Calculated properties

a-InGaZnO4 obtained at a quenching rate of 3 K ps⁻¹, hydroxyl's O at interstitial H (charge +1) / r²SCAN ΔSCF (remark: a learned potential made the glass; some sites include a lasting rearrangement of the glass) / scatter (1σ) of the core-level O 1s binding-energy shift (over 33 sites) 0.30 eV